Calculated properties

* amorphous SiO2 with 4.1×10¹⁴ OH/cm², reaction C4H12NSi* + NH3 → C4H14N2Si + H* at a full inhibitor layer of bis(dimethylamino)dimethylsilane (bound by SiMe2(NMe2)2 + H* → SiC4H12N* + C2H7N; 2.1 per nm²), in-plane cell area 1.45 nm²: r2SCAN+rVV10 (remark: one patch of a glass that a learned potential made; the slab has a lower form) Bader charge of the reacting O atom at the transition state -1.60 e, Bader charge of the reacting Si atom at the transition state 3.06 e, Bader charge of the reacting N atom at the transition state -1.32 e, Bader charge of the reacting H atom at the transition state 0.47 e
* monoclinic ZrO2 (space group P21/c), Hf on Zr's site next to interstitial H, charge +1, C1 symmetry, local vibrational mode: the highest of 2, mainly a stretch of O-H: PBEsol at r2SCAN's lattice harmonic wavenumber 3285 cm-1
* perovskite cell of 8 SrTiO3 units with 1 of its titanium atoms replaced by carbon, stress-free, space group P1, pseudocubic axes a ≤ b ≤ c: PBEsol on r2SCAN+rVV10 geometries (remark: not checked against measurements) mean Born effective charge of Sr along a 2.54 e, mean Born effective charge of Sr along b 2.57 e, mean Born effective charge of Sr along c 2.57 e, mean Born effective charge of Ti along a 6.28 e, mean Born effective charge of Ti along b 6.29 e, mean Born effective charge of Ti along c 6.23 e
* an O vacancy in amorphous In-Zn oxide (In:Zn = 1:1), 162-atom sample no. 4, Fermi level at the conduction band minimum, against ½O2: DD-PBE0 (remark: a learned potential made the glass; not checked against measurements; the highest saddle's energy is only estimated) lowest formation energy plus long-range migration barrier (charge +2) 3.36 eV
* rhombohedral barium titanate (space group R3m), B dopant on an O site (B_O): DD-RSH-CAM (remark: an unsure finite-size correction) emission width at 300 K (hole capture at charge +4) 0.75 eV
* Ta(NH3)Br2* → Ta(HBr)(NH2)Br* on the N-terminated ε-TaN(10-11) surface: harmonic transition-state theory on r2SCAN+rVV10//rev-vdW-DF2 (remark: the same calculation in rev-vdW-DF2 missed its lab check on barriers; a lower path, on which other bonds change too, may exist; the barrier may be too low, as DFT didn't follow the whole path) log10 of the forward rate constant in s⁻¹ (200 °C) -10.2, log10 of the forward rate constant in s⁻¹ (300 °C) -6.3, log10 of the forward rate constant in s⁻¹ (400 °C) -3.5, log10 of the backward rate constant in s⁻¹ (300 °C) 5.0
* chlorinated α-Al2O3(0001) (terminal Cl: 5.1 nm⁻², bridging OH: 5.1 nm⁻²), etch step *AlCl + *OH + HF(g) + HF(g) → *AlCl-F + HF(g) + H2O(g) (HF turning OH into H2O, with a second HF as the proton's relay), A_cell = 1.37 nm²: HSE06-D3(BJ)//r2SCAN+rVV10 (remark: not checked against measurements) activation barrier (from the adsorbed state) 1.47 eV, transition-state energy (relative to the separated reactants) 0.63 eV
* monolayer H-WSTe (Te-W-S from bottom to top) on monolayer WSe2 with AbA CaC stacking, stacking notation starts at the bottom, capitals mark anions, common in-plane lattice imposed on the layers: rev-vdW-DF2 (remark: not checked against measurements) electrostatic potential step (vacuum above minus below) -1260.8 mV, interlayer shear mode of rigid layers 15.3 cm-1, interlayer breathing mode of rigid layers 25.1 cm-1
* gaseous dmamp, name: 1-dimethylamino-2-methyl-2-propoxyl radical: binary-encounter-Bethe (BEB) theory on Hartree-Fock orbitals with an ωB97M-V threshold peak total electron-impact ionization cross section 18.6 Å²
* short-circuited W(110)/Pca2_1-Hf0.5Zr0.5O2(001)/W(110) heterostructure, 8 cation planes thick, ordered alloy, bcc W strained to fit the film, abrupt single-domain model, polarization counted from cubic fluorite, with 1/2 O removed and 1/2 N added for each outermost cation at its top interface: r2SCAN+rVV10 (remark: not checked against measurements) difference between the polarities in the two interfaces' mean electron barrier (polarized up minus down) -0.42 eV, energy difference between the polarities (polarized up minus down) 0.08 J/m², voltage on the top electrode that makes both polarities equally stable (to first order) -0.07 V
* bare W(110) surface, C atom (bonded to 3 H and C) of intact adsorbed EtSH, areal coverage of 0.88 per square nanometer: PBEsol ΔSCF on r2SCAN+rVV10 geometries (remark: its lab check passed, but had no case like this; at best metastable, as a reacted form is lower; a charge-transfer final state, so the main line may lie higher) core-level C 1s binding energy (from the Fermi level, calibrated to one measured line) 285.24 eV
* Ti(cyclo[CCHCHCHCHCH]) adsorbed on Al-terminated γ-TiAl(110): RPBE//rev-vdW-DF2 (remark: the same calculation in rev-vdW-DF2 missed its lab check) formation energy (against Ti(s), CH4(g) and H2(g)) 6.95 eV
* cubic Ir (iridium) (space group Fm-3m), under (110)[1-10] shear, all other stress components relaxed: r²SCAN (remark: past the first instability in r2SCAN) true shear stress (at 14% shear strain) 24.5 GPa, true shear stress (at 17.5% shear strain) 28.8 GPa, true shear stress (at 21% shear strain) 31.7 GPa, true shear stress (at 24.5% shear strain) 33.1 GPa, true shear stress (at 28% shear strain) 33.2 GPa, true shear stress (at 29.8% shear strain) 32.8 GPa
* reaction Ru(Me-amd)2(CO)2* → Ru(Me-amd)(CO)2* + Me-amd* on Ru(0001) precovered with 10.1 H per nm², 1.59 nm² cell, Me-amd: N,N'-dimethylacetamidinate: harmonic transition-state theory on RPBE//rev-vdW-DF2 (remark: the search may have missed a lower arrangement of the layer; DFT didn't follow the whole path; may be too fast, as any rise to the separated fragments isn't counted) log10 of the reaction probability per collision from the gas (300 °C, if the layer doesn't block it) -17.3
* rutile titanium dioxide (space group P42/mnm), oxygen–titanium divacancy (V_O–V_Ti), charge -1, spin 1/2, about C1 symmetry, nucleus: Ti with 6 O at 1.75 to 2.14 Å, 1.98 Å from the atom with the most spin: PBEsol on HSE06 geometries (remark: this charge is never the stable one) isotropic ⁴⁷Ti hyperfine coupling a 2.94 MHz, axial ⁴⁷Ti hyperfine coupling b (A∥ = a + 2b) 0.17 MHz, quadrupole coupling eQVzz/h of ⁴⁷Ti 26.6 MHz, net spin on the atom (in its Voronoi cell) -0.026 electrons
* polar orthorhombic (Pca21) ZrO2 with La on 6.25% of the cation sites and Nb on 6.25% of the cation sites, stress-free, one quasi-random Zr28La2Nb2O64 cell: HSE mean static permittivity (at fixed strain) 27.8, static permittivity along the long axis a (at fixed strain) 22.5, static permittivity along b (at fixed strain) 30.3, static permittivity along the polar axis c (at fixed strain) 30.6